Pd$_{3}$Ni$_{3}$GeSi$_{5}$ [P4mm], neutral vacancy on the Ge sublattice, 48 atoms per supercell / r²SCAN / largest shift of a host atom 0.125 Å
Hf$_{4}$NiAl [I422], neutral Hf on the Ni site, 24 atoms per supercell / r²SCAN / largest shift of a host atom 0.153 Å
Cs$_{2}$Cd$_{2}$SPo$_{2}$ [C2/m], neutral interstitial S, 28 atoms per supercell / GGA-PBEsol / largest shift of a host atom 0.527 Å
Ti$_{2}$WGe$_{2}$ [P4/mbm], neutral N in an interstitial position, 30 atoms per supercell / r²SCAN / largest shift of a host atom 0.158 Å